[r2SCAN+rVV10] free-standing (101) slab of tetragonal (P42/nmc) HfO2 with 6 cation layers, indexed on a 3.6 × 3.6 × 5.2 Å cell, with 2 H2O taken up on each face, doped with 2 Al for Hf and 1 O vacancy per 45 Å² cell, dopants in the second cation layer at the face with the lower vacuum level before doping (remark: not checked against measurements; includes the doped film's leaving its phase): mean Al ECoN = 4.7, mean distance from Al to its bonded neighbours = 1.869 angstrom, average q_Bader(Al) = 2.51 e, shortest Al–Al distance = 3.08 angstrom, closest Al-to-O-vacancy distance = 2.44 angstrom, mean Δ(bond vector) far from dopants = 0.22 angstrom